hexagonal Hf$_2$AlO (P6$_3$/mmc) by HSE06 => lowest ω$_{opt}$(Γ) (< 0 if imaginary) 65.61 cm-1
Ag2CuIn (P3m1), at 4 GPa by r2SCAN (remark: doubtful) => electronic DOS in a window of about ±0.2 eV centered on the Fermi energy 0.253 states/eV per atom
trigonal ordered Rb$_{0.5}$K$_{0.5}$PbP (P3m1), using the RbKPb$_2$As$_2$ cell parameters by M06-SX => calculated smallest valence-to-conduction band gap at the same k-point 1.086 eV
tetragonal Sr$_3$Al (P4/mmm) by LDA => electronic DOS in a window of about ±0.2 eV centered on the Fermi energy 0.946 states/eV per atom, mean carrier speed at the Fermi energy 3.005 10⁵ m/s
tetragonal TaPt$_3$ (I4/mmm) by PBEsol => electronic DOS in a window of about ±0.2 eV centered on the Fermi energy 0.341 states/eV per atom, VRH shear modulus G 120.2 GPa, Hill-averaged Young's modulus 316.8 GPa, stiffness matrix element C11 409.6 GPa, stiffness matrix element C12 251.4 GPa, stiffness matrix element C13 222.8 GPa
triclinic PBr$_2$ (P$\bar{1}$) by GLLB-SC => m$_e$* 1.18 m_e
21H-silicon carbide, -1% equibiaxial strain in (0001) by Vashishta (force field) => E$_{strain}$ 3.015 meV per atom, average in-plane normal stress (+ tensile, − compressive) -4.770 GPa
Ba5Sb2OSe (P4/mmm) by HSE06 => ρ$_{calc}$ 5.098 g/cc, average nearest-neighbor distance 3.121 Å, a 5.168 Å, c-axis lattice parameter 12.50 Å, mean Sb-site bond distance (CN = 9) 3.674 Å
rhombohedral Ni$_4$In$_3$Sn$_3$Sb$_2$ (R3m) by PBEsol => E$_f$ -0.20 eV/atom
orthorhombic Ba$_6$HfSn$_3$O$_{14}$ (Amm2) by r2SCAN (remark: doubtful) => m$_h$* (harmonic average over directions) 1.502 m_e
monoclinic CdHg$_2$S$_3$ (Cc) by Stillinger-Weber (force field) => lowest ω$_{opt}$(Γ) (< 0 if imaginary) 63.83 cm-1
monoclinic ZrSeTe (P2$_1$/m), external pressure of 2 GPa by r²SCAN+rVV10 => electronic DOS in a window of about ±0.2 eV centered on the Fermi energy 0.145 states/eV per atom
orthorhombic Cu$_5$Hg (Cmmm) by r2SCAN => mean atomic volume 13.0 A^3/atom
hexagonal zirconium monogermanide (P6$_3$/mmc) by TM => electronic DOS in a window of about ±0.2 eV centered on the Fermi energy 0.408 states/eV per atom, mean carrier speed at the Fermi energy 4.323 10⁵ m/s
In2Zr2Se3S3 (Pm) by LDA (remark: doubtful: it includes the strain energy of another functional's geometry) => E$_f$ -0.93 eV/atom
tetragonal VTa$_2$Si$_2$ (P4/mbm) by r²SCAN-L => E$_f$ -0.49 eV/atom
hexagonal ordered La$_3$In$_{0.5}$Ga$_{0.5}$ (P$\bar{6}$m2) by HSE06 (remark: doubtful: it includes the strain energy of another functional's geometry) => E$_f$ -0.35 eV/atom
IrCo5 (P-62m) by LDA => electronic DOS in a window of about ±0.2 eV centered on the Fermi energy 1.320 states/eV per atom, spin polarisation of the electronic states near the Fermi level -3.52 %, largest atomic spin magnetic moment 1.664 Bohr magnetons
trigonal NbW$_2$Se$_4$Te$_2$ (P3m1) by HSE06 => calculated energy gap 0.00 eV
trigonal GeSi$_5$ (P$\bar{3}$m1), ε_[0001] = -2%, uniaxial by GFN1-xTB (tight binding) => E$_{strain}$ 3.930 meV per atom, uniaxial stress (+ tensile, − compressive) -2.816 GPa
ZnPb4S5 (R-3m) by PBEsol => mean atomic volume 23.5 A^3/atom
monoclinic Pb$_2$Zr$_3$O$_8$ (C2/m) by HSE06 => calculated smallest valence-to-conduction band gap at the same k-point 4.551 eV
Nb4Au3 (P6/mmm) by HISS => electronic DOS in a window of about ±0.2 eV centered on the Fermi energy 0.800 states/eV per atom, VRH shear modulus G 65.56 GPa, Hill-averaged Young's modulus 177.0 GPa, stiffness matrix element C11 280.1 GPa, stiffness matrix element C12 197.3 GPa, stiffness matrix element C13 118.1 GPa
hexagonal Ti$_2$TaC (P6$_3$/mmc) by HSE06 => mean atomic volume 14.2 A^3/atom